We ran r2SCAN+rVV10//rev-vdW-DF2 on Ru(0001) with adsorbed OSiO (remark: the same calculation in rev-vdW-DF2 missed its lab check) and found that its ΔEf (vs. H2O(g), SiH4(g), H2(g)) is -2.07 eV.
We ran r2SCAN+rVV10//rev-vdW-DF2 on Al(C2H5)(acac) adsorbed on Al/Rh-terminated RhAl(110) (acac: acetylacetonate) (remark: the same calculation in rev-vdW-DF2 missed its lab check) and found that its formation energy referenced to solid Al and gas-phase CH4, H2O and H2 is 3.41 eV.
We ran r2SCAN+rVV10//rev-vdW-DF2 on atomic O adsorbed on Co/Si-terminated CoSi(100) (remark: the same calculation in rev-vdW-DF2 missed its lab check; the slab's lower magnetic state isn't used) and found that its formation energy with H2O(g) and H2(g) as reference states is -0.46 eV.
When cyclo-C(CHCH)CCCHCHCH_ads at the Mo(321) surface is calculated with RPBE//rev-vdW-DF2 (remark: the same calculation in rev-vdW-DF2 missed its lab check), the formation energy with CH4(g) and H2(g) as reference states is 8.88 eV.
When Ir(111) with adsorbed CHC(CF3)O is calculated with r2SCAN+rVV10//rev-vdW-DF2 (remark: the same calculation in rev-vdW-DF2 missed its lab check), the formation energy relative to CH4(g), H2O(g), HF(g) and H2(g) is 4.74 eV.
We ran rev-vdW-DF2 on CHCHCHCC adspecies on the Al termination of RuAl(100) (remark: this method missed its lab check) and found that its formation energy with CH4(g) and H2(g) as reference states is 6.85 eV.
We ran HISS on the F_O defect in a-In-Ga-Zn-O with a cation ratio of In:Ga:Zn = 2:1:2 (where the host O had bonds of 1.82 Å to Ga and 2.17, 2.27 and 2.31 Å to In, Fermi level at the bottom of the conduction band, with respect to 1/2 F2 and 1/2 O2) (remark: a learned potential made the glass; not checked against measurements; one site in one model) and found that its charged-state formation energy (q = +1) is -0.14 eV.
When amorphous indium gallium oxide (In:Ga = 1:1 in atomic ratio) with interstitial chlorine (at a site where it relaxes in charge state -1 to a chloride ion with Cl–In bond lengths of 2.59, 2.60 and 2.78 Å, Fermi level at the CBM, relative to ½Cl2) is calculated with HSE06 (relaxed in HSE06) (remark: a learned potential made the glass; not checked against measurements; one site in one model), the charged-state formation energy (q = -1) is -0.58 eV.
When O vacancy near the amorphous HfO2/amorphous Al2O3 interface (1.9 Å from interface 2 in a-Al2O3, coordinated by 3 Al and 1 Hf, EF at the a-HfO2 VBM, chemical potential referenced to O2 molecules) is calculated with HSE06 (remark: one site in one model; not checked against measurements), the ΔHf (q = 0) is 6.10 eV.
When Cp adsorbed on Si-terminated ZrSi2(021) (axes c < a < b) is calculated with r2SCAN+rVV10//rev-vdW-DF2 (remark: the same calculation in rev-vdW-DF2 missed its lab check), the formation energy with CH4(g) and H2(g) as reference states is 5.70 eV.
We ran optB88-vdW//rev-vdW-DF2 on TaH2Cp2 adsorbed on Si-terminated TaSi2(10-12) (remark: the same calculation in rev-vdW-DF2 missed its lab check) and found that its formation energy relative to Ta(s), CH4(g) and H2(g) is 8.87 eV.
When CH3NH adsorbate on PtSi(011) with Si termination, indexed with axes b < a < c is calculated with RPBE//rev-vdW-DF2 (remark: the same calculation in rev-vdW-DF2 missed its lab check), the ΔEf (vs. CH4(g), NH3(g), H2(g)) is 0.29 eV.
When amorphous indium gallium oxide (In:Ga = 2:1 in atomic ratio) with interstitial chlorine (for EF at the CB minimum and ½Cl2 as the reservoir, at the position where Cl settles at charge -1 as chloride, with bond distances of 2.57 Å to Ga and of 2.77 and 2.95 Å to In) is calculated with DD-PBE0 (remark: a learned potential made the glass; not checked against measurements; one site in one model; includes a lasting rearrangement of the glass), the charged-state formation energy (q = -1) is -0.92 eV.
When (O2)_i in a-InZnO (In:Zn = 5:1) (at a site beside a void where it rests at charge 0 as a triplet O2 molecule, with O bonded to In at 2.64 Å, and O bonded to In at 2.47 Å, Fermi level at the conduction band minimum, against O2 gas) is calculated with HSE06 (remark: a learned potential made the glass; not checked against measurements, and a related check on crystals missed; without dispersion; one site in one model; includes a lasting rearrangement of the glass), the charged-state formation energy (q = -2) is 0.49 eV.
When amorphous Ga2O3 with one O atom replaced by Cl (mean across sites, EF at CBM, reservoirs ½Cl2 and ½O2) is calculated with DD-PBE0 (remark: a learned potential made the glass; not checked against measurements), the charged-state formation energy (q = +1) is 4.15 eV and the charged-state formation energy (q = -1) is 3.00 eV.
When V_O defect in amorphous In-Zn oxide, In/Zn = 1/3 (averaged over sites, Fermi level at EC, chemical potential from ½O2) is calculated with HSE06 (remark: a learned potential made the glass; not checked against measurements; some of its traps are shallow in r2SCAN, and may ionise in a larger cell), the charged-state formation energy (q = 0) is 3.41 eV.
When cyclo-CH2CHCHCHCHCH_ads at the Cu(111) surface is calculated with optB88-vdW//rev-vdW-DF2 (remark: the same calculation in rev-vdW-DF2 missed its lab check), the formation energy with CH4(g) and H2(g) as reference states is 6.07 eV.
We ran optB88-vdW//rev-vdW-DF2 on CH3CH(CH3)O adsorbed on Al-terminated Al3Ti(110) (remark: the same calculation in rev-vdW-DF2 missed its lab check) and found that its ΔEf (vs. CH4(g), H2O(g), H2(g)) is 0.43 eV.
We ran r2SCAN on an interstitial O2 molecule in amorphous InGaZnO4 of low density (4.75 g/cm³) (at a site beside a void where it rests at charge 0 as a triplet O2 molecule, with O bonded to no metal, and O bonded to no metal, Fermi level at the conduction band minimum, against O2 gas) (remark: a learned potential made the glass; not checked against measurements, and a related check on crystals missed; without dispersion; one site in one model) and found that its charged-state formation energy (q = 0) is -0.18 eV and its charged-state formation energy (q = -1) is -0.48 eV.
We ran rev-vdW-DF2 on ring-C6 adsorbed on Rh(111) (ring-C6: a ring of bare carbon atoms) (remark: this method missed its lab check) and found that its formation energy with CH4(g) and H2(g) as reference states is 10.35 eV.
We ran r2SCAN on (O2)_i in a-GaZnO (Ga:Zn = 1:5) (at a site beside a void where it rests at charge 0 as a triplet O2 molecule, with O bonded to Zn at 2.29 Å, and O bonded to Zn at 2.44 Å, Fermi level at the conduction band minimum, against O2 gas) (remark: a learned potential made the glass; not checked against measurements, and a related check on crystals missed; without dispersion; one site in one model) and found that its charged-state formation energy (q = 0) is 0.80 eV and its charged-state formation energy (q = -1) is 0.21 eV.
We ran HSE06 on the Cl_O defect in a-In-Ga-Zn-O with a cation ratio of In:Ga:Zn = 2:2:1 (threefold O site in the pristine host with Ga at 1.86 Å and In at 2.09 and 2.23 Å, EF = EC, ½Cl2 and ½O2 as references) (remark: a learned potential made the glass; not checked against measurements; one site in one model; the ion has left its site, so it's more like an interstitial near a neutral vacancy) and found that its charged-state formation energy (q = -1) is 2.09 eV.
We ran r2SCAN+rVV10//rev-vdW-DF2 on SiClI/C54-TiSi2(111) (Si-terminated) (remark: the same calculation in rev-vdW-DF2 missed its lab check; some starts fell apart, so it may be short-lived) and found that its formation energy relative to HCl(g), SiH4(g), HI(g) and H2(g) is -2.18 eV.
When amorphous gallium zinc oxide (Ga:Zn = 5:1 in atomic ratio) with interstitial fluorine (fluoride site at q = -1, F–Ga bond lengths 1.95 and 2.09 Å, Fermi level at the CBM, referenced to ½F2) is calculated with DD-PBE0 (remark: a learned potential made the glass; not checked against measurements; one site in one model), the charged-state formation energy (q = -1) is -3.96 eV.
When the Cl dopant at the O site of amorphous In-Zn-O with cation ratio In:Zn = 1:2 (O site originally coordinated by three Zn (1.92, 1.99, 2.08 Å) and one In (2.10 Å), EF at the CBM, referenced to ½Cl2 and ½O2) is calculated with HSE06 (remark: a learned potential made the glass; not checked against measurements; one site in one model), the charged-state formation energy (q = +1) is 1.30 eV.
We ran HISS on interstitial O in amorphous In-Ga-Zn oxide (In:Ga:Zn = 3:1:2) (at a site where it rests at charge 0 as a peroxide ion, with O bonded to Ga at 1.89 Å, In at 2.25 Å, and O bonded to In at 2.29 Å, In at 2.31 Å, Fermi level at the conduction band minimum, against ½O2) (remark: a learned potential made the glass; not checked against measurements, and a related check on crystals missed; one site in one model) and found that its charged-state formation energy (q = 0) is 0.54 eV and its charged-state formation energy (q = -2) is -1.86 eV.
We ran RPBE//rev-vdW-DF2 on Si(CH3)2(CHCH2) adsorbed on Al-terminated theta-CuAl2(001) (remark: the same calculation in rev-vdW-DF2 missed its lab check) and found that its ΔEf (vs. CH4(g), SiH4(g), H2(g)) is 2.92 eV.
We ran optB88-vdW//rev-vdW-DF2 on Al(N(CH3)2)2 adsorbed on Al/Ni-terminated NiAl(110) (remark: the same calculation in rev-vdW-DF2 missed its lab check) and found that its formation energy referenced to solid Al and gas-phase CH4, NH3 and H2 is 1.02 eV.
We ran HSE06 on an N vacancy near the interface of pseudomorphic Al0.25Ga0.75N on GaN(0001) (3.6 Å into the GaN from interface 2, the N face, (000-1), of GaN against Al0.25Ga0.75N, at a site bonded to 4 Ga, Fermi level at the VBM of GaN, against N2 molecules) (remark: one site in one model; not checked against measurements) and found that its ΔHf (q = +3) is 0.14 eV, its ΔHf (q = +2) is 0.67 eV, its ΔHf (q = +1) is 1.09 eV, its ΔHf (q = 0) is 4.16 eV and its ΔHf (q = -1) is 7.31 eV.
We ran HSE06 (relaxed in HSE06) on the F_O defect in a-In-Ga-Zn-O with a cation ratio of In:Ga:Zn = 2:1:3 (threefold O site in the pristine host with Ga at 1.78 Å and Zn at 1.88 and 1.97 Å, EF = EC, ½F2 and ½O2 as references) (remark: a learned potential made the glass; not checked against measurements; one site in one model) and found that its charged-state formation energy (q = +1) is -0.98 eV and its charged-state formation energy (q = -1) is 0.33 eV.
When RuH2(PF3)3 adsorbed on CsCl-type RuSi(110) with Ru/Si termination is calculated with rev-vdW-DF2 (remark: this method missed its lab check), the formation energy referenced to solid Ru and gas-phase HF, PH3 and H2 is -7.79 eV.
When the SiHN(CH3)2 adsorbate on a Ni/Si-terminated NiSi(010) slab (bulk axes b < a < c) is calculated with r2SCAN+rVV10//rev-vdW-DF2 (remark: the same calculation in rev-vdW-DF2 missed its lab check), the formation energy relative to CH4(g), NH3(g), SiH4(g) and H2(g) is -0.34 eV.